DFT results

MoTiSSe3 in P3m1, No. 156, +1.6% biaxial strain parallel to (0001)
functional: vdW-DF3-opt2
cell volume per atom: 21 Å³/atom

ScTiP2 in P4/mmm
functional: DFT (LDA)
cell volume per atom: 16 Å³/atom